First-principles data

Within hybrid DFT (HSE06), the Zn–W complex (Zn_Ga–W_In) in InGaZnO4 [P2/m, No. 10] (Ga and Zn ordered in rows, charge 0, spin 1, on the In site with 6 O at a mean 2.19 Å, about Cs symmetry, nucleus: Zn with 4 O at 1.93 to 2.05 Å, 3.56 Å from the atom with the most spin, mean of 2 alike) (remark: sensitive to the k-mesh; the isotropic part lacks core polarization) is found to have a principal component of A(⁶⁷Zn) with the smallest absolute value of 2.47 MHz, an intermediate-magnitude principal value of the ⁶⁷Zn hyperfine tensor of 2.54 MHz and a ⁶⁷Zn principal hyperfine coupling constant (largest in magnitude) of 3.03 MHz.
Zn on Sn's site in rutile SnO2 [P42/mnm] (charge +2, spin 2, about C2v symmetry, nucleus: Zn with 4 O at 1.93 to 2.08 Å, part of the defect, 2.33 Å from the atom with the most spin) was studied in hybrid DFT (HSE06) (remark: a lower, rearranged state exists; the isotropic part lacks core polarization), where its principal component of A(⁶⁷Zn) with the smallest absolute value equals -7.58 MHz, its intermediate-magnitude principal value of the ⁶⁷Zn hyperfine tensor equals -9.77 MHz and its ⁶⁷Zn principal hyperfine coupling constant (largest in magnitude) equals -9.89 MHz.
Within hybrid DFT (HSE06), the Zn–F complex (Zn_Ga–F_O) in β-Ga2O3 [C2/m, No. 12] (charge +1, spin 1/2, on the Ga site with 4 O at a mean 1.84 Å and the O site with 3 Ga at a mean 1.91 Å, about C1 symmetry, nucleus: Zn with 3 O at 1.86 to 1.96 Å and 1 F at 2.02 Å, part of the defect, 1.96 Å from the atom with the most spin) (remark: the isotropic part lacks core polarization) is found to have a principal component of A(⁶⁷Zn) with the smallest absolute value of -10.3 MHz, an intermediate-magnitude principal value of the ⁶⁷Zn hyperfine tensor of -10.8 MHz and a ⁶⁷Zn principal hyperfine coupling constant (largest in magnitude) of -13.6 MHz.
Within hybrid DFT (HSE06), Ru on the Zn site in ZnO (charge 0, spin 2, about Cs symmetry, nucleus: Zn with 4 O at 1.96 to 1.97 Å, 3.15 Å from the atom with the most spin, mean of 2 alike) (remark: the isotropic part lacks core polarization) is found to have a principal component of A(⁶⁷Zn) with the smallest absolute value of -0.64 MHz, an intermediate-magnitude principal value of the ⁶⁷Zn hyperfine tensor of -0.87 MHz and a ⁶⁷Zn principal hyperfine coupling constant (largest in magnitude) of -1.42 MHz.
Within hybrid DFT (HSE06), Zn on Al's site next to Zn on Al's site in wurtzite AlN [P63mc] (charge -1, spin 1/2, about Cs symmetry, nucleus: Zn with 4 N at 1.97 to 2.10 Å, part of the defect, 2.1 Å from the atom with the most spin) (remark: the isotropic part lacks core polarization) is found to have a principal component of A(⁶⁷Zn) with the smallest absolute value of -24.0 MHz, an intermediate-magnitude principal value of the ⁶⁷Zn hyperfine tensor of -45.3 MHz and a ⁶⁷Zn principal hyperfine coupling constant (largest in magnitude) of -48.0 MHz.